Compound  Symmetry  Case  Method  Remark  Result
rock-salt TaC  Fm-3m  +1.5% biaxial strain in the (110) plane  PBEsol  doubtful  ΔE vs. the undeformed cell 9.611 meV per atom
CoAg2Cu  Ama2, No. 40  uniaxial [010] strain of +2%  EAM (force field)  -  ΔE vs. the undeformed cell 1.839 meV per atom; uniaxial tensile stress (negative in compression) 1.979 GPa
AuBr (gold(I) bromide)  P42/ncm, No. 138  uniaxial [100] strain of -4.5%  PBE+D3(BJ)  -  ΔE vs. the undeformed cell 2.534 meV per atom; uniaxial tensile stress (negative in compression) -0.660 GPa
ScInO3  R32, No. 155  biaxial ε∥ = +3%, (0001) plane  PBE  -  ΔE vs. the undeformed cell 21.62 meV per atom; direction-averaged in-plane stress σip (positive for tension) 8.757 GPa